Calculations on ordered YbGe0.75Si0.25 [Pmm2] with r²SCAN yield a ρλ figure of merit along the worst transport axis of 26.9 ×10⁻¹⁶ Ω m². With r²SCAN, we obtain for intermetallic Y3Cu2Al9 [Immm] a ρλ figure of merit along the worst transport axis of 42.1 ×10⁻¹⁶ Ω m². Calculations on intermetallic Ag2Al5 [R-3m] with r²SCAN yield a ρλ figure of merit along the worst transport axis of 9.91 ×10⁻¹⁶ Ω m². With r²SCAN, we obtain for nickel iron silicide (Ni2FeSi) [P4/mmm] a ρλ figure of merit along the worst transport axis of 49.9 ×10⁻¹⁶ Ω m². With r²SCAN, we obtain for intermetallic CoNi2 [C2/m] a ρλ figure of merit along the worst transport axis of 10.2 ×10⁻¹⁶ Ω m² and a current spin polarization of 69 %. Calculations on strontium calcium nickel carbide (Sr2Ca2Ni3C5) [C2/m] with r²SCAN yield a ρλ figure of merit along the worst transport axis of 150 ×10⁻¹⁶ Ω m². Calculations on TiCrSi2 [Pbam] with r²SCAN yield a ρλ figure of merit along the worst transport axis of 33.1 ×10⁻¹⁶ Ω m². Calculations on magnesium platinum silicide (Mg2Pt4Si3) [Cmce] with r²SCAN yield a ρλ figure of merit along the worst transport axis of 19.1 ×10⁻¹⁶ Ω m². Calculations on intermetallic YRhZn [P-62m] with r²SCAN yield a ρλ figure of merit along the worst transport axis of 20.4 ×10⁻¹⁶ Ω m². Calculations on yttrium iron silicide (YFeSi) [Pnma] with r²SCAN yield a ρλ figure of merit along the worst transport axis of 68.8 ×10⁻¹⁶ Ω m². With r²SCAN, we obtain for iron titanium telluride (FeTi3Te6) [R-3] a ρλ figure of merit along the worst transport axis of 111 ×10⁻¹⁶ Ω m² and a current spin polarization of -64 %. Calculations on intermetallic Y6Ir2Sn [Immm] with r²SCAN yield a ρλ figure of merit along the worst transport axis of 67.0 ×10⁻¹⁶ Ω m². With r²SCAN, we obtain for intermetallic TiPd2Au [P4/mmm] a ρλ figure of merit along the worst transport axis of 16.8 ×10⁻¹⁶ Ω m². With r²SCAN, we obtain for MnNi6In [P4/mmm] a ρλ figure of merit along the worst transport axis of 11.0 ×10⁻¹⁶ Ω m² and a current spin polarization of 55 %. With r²SCAN, we obtain for hafnium niobium nitride (Hf4NbN5) [I4/m] a ρλ figure of merit along the worst transport axis of 19.3 ×10⁻¹⁶ Ω m². With r²SCAN, we obtain for Ni2RhSe4 [Imma] a ρλ figure of merit along the worst transport axis of 28.6 ×10⁻¹⁶ Ω m² and a current spin polarization of -15 %. Calculations on intermetallic Yb4Ni10Ga21 [C2/m] with r²SCAN yield a ρλ figure of merit along the worst transport axis of 60.5 ×10⁻¹⁶ Ω m². With r²SCAN, we obtain for intermetallic La2AuGa [P2_1/m] a ρλ figure of merit along the worst transport axis of 35.8 ×10⁻¹⁶ Ω m². Calculations on MnSnS2 [R-3m] with r²SCAN yield a ρλ figure of merit along the worst transport axis of 19.7 ×10⁻¹⁶ Ω m² and a current spin polarization of 11 %. Calculations on ruthenium aluminum germanide (Ru3AlGe2) [Cmmm] with r²SCAN yield a ρλ figure of merit along the worst transport axis of 16.7 ×10⁻¹⁶ Ω m². Calculations on intermetallic FeNi2Pd5 [Pbam] with r²SCAN yield a ρλ figure of merit along the worst transport axis of 16.8 ×10⁻¹⁶ Ω m² and a current spin polarization of 61 %. Calculations on intermetallic TaV14W [Cmmm] with r²SCAN yield a ρλ figure of merit along the worst transport axis of 10.5 ×10⁻¹⁶ Ω m². With r²SCAN, we obtain for intermetallic Ba2SrZn6 [P6/mmm] a ρλ figure of merit along the worst transport axis of 18.4 ×10⁻¹⁶ Ω m². With r²SCAN+rVV10, we obtain for strontium yttrium selenide (Sr3YSe4) [Cmmm] a ρλ figure of merit along the worst transport axis of 36.5 ×10⁻¹⁶ Ω m². With r²SCAN, we obtain for yttrium scandium selenide (Y4ScSe4) [I4/m] a ρλ figure of merit along the worst transport axis of 24.5 ×10⁻¹⁶ Ω m². Calculations on lanthanum zirconium rhodium antimonide (La2ZrRh4Sb3) [P-4m2] with r²SCAN yield a ρλ figure of merit along the worst transport axis of 57.2 ×10⁻¹⁶ Ω m². With r²SCAN+rVV10, we obtain for Nb2SiTe4 [P2/m] a ρλ figure of merit along the worst transport axis of 617 ×10⁻¹⁶ Ω m². Calculations on La3GaTe2 [Fddd] with r²SCAN+rVV10 yield a ρλ figure of merit along the worst transport axis of 148 ×10⁻¹⁶ Ω m². With r²SCAN, we obtain for LaCo2Sb2 [P4/nmm] a ρλ figure of merit along the worst transport axis of 28.4 ×10⁻¹⁶ Ω m² and a current spin polarization of 32 %. Calculations on intermetallic VFePt6 [P4/mmm] with r²SCAN yield a ρλ figure of merit along the worst transport axis of 18.2 ×10⁻¹⁶ Ω m² and a current spin polarization of 9 %. Calculations on RhK2Br2Cl4 [I4/mmm] with r²SCAN+rVV10 yield a ρλ figure of merit along the worst transport axis of 60.9 ×10⁻¹⁶ Ω m² and a current spin polarization of -100 %. Calculations on intermetallic Zr2TiZn2 [Cmmm] with r²SCAN yield a ρλ figure of merit along the worst transport axis of 21.0 ×10⁻¹⁶ Ω m².